Simulation summary

HfOS (space group R3̄m, no. 166); r²SCAN+rVV10; total magnetic moment per atom 0.0 Bohr magnetons per atom
CsTaW2N6 (space group I41/a); r2SCAN; total magnetic moment per atom 0.0 Bohr magnetons per atom
Ra2HfO4 (space group Pbam); HSE06; total magnetic moment per atom 0.0 Bohr magnetons per atom
AlSi₂C₂N (space group P3m1, no. 156); HSE06; total magnetic moment per atom 0.0 Bohr magnetons per atom
Zr₂O (space group P3̄m1, no. 164); r2SCAN; total magnetic moment per atom 0.0 Bohr magnetons per atom
Cs2MgP2O6 (space group R-3m); r²SCAN+rVV10; total magnetic moment per atom 0.0 Bohr magnetons per atom
LiIn₅P₄Te₂ (space group R3m, no. 160); r2SCAN; total magnetic moment per atom 0.0 Bohr magnetons per atom
LaSbS4 (space group I41/a); HSE06; total magnetic moment per atom 0.0 Bohr magnetons per atom
Cu₄Zn₃Ga (space group R3̄m, no. 166); r2SCAN; total magnetic moment per atom 0.0 Bohr magnetons per atom
LiAl4O5(OH)3 (space group Cm); r2SCAN; total magnetic moment per atom 0.0 Bohr magnetons per atom
Mg₄CrS₅ (space group C2/m, no. 12); r2SCAN; total magnetic moment per atom 0.0 Bohr magnetons per atom
LaY₃Rh₃PtSbTe₃ (space group Amm2, no. 38); r²SCAN+rVV10; total magnetic moment per atom 0.0 Bohr magnetons per atom